DFT results

InBrI2 (space group P-1, triclinic) was studied in DFT-LDA, where its calculated Eg equals 1.67 eV.

MgCd2S2Se (space group I-4m2, tetragonal) ((001) plane strained biaxially by +1.6%) was studied in r2SCAN0, where its calculated Eg equals 3.36 eV.

VNi2Ag (space group P4/mmm, tetragonal) (at the lattice parameters of VPd2Ag) was studied in DFT (r2SCAN), where its calculated Eg equals 0.00 eV.

Cr3N (space group P6322) was studied in HSE12s, where its calculated Eg equals 0.00 eV.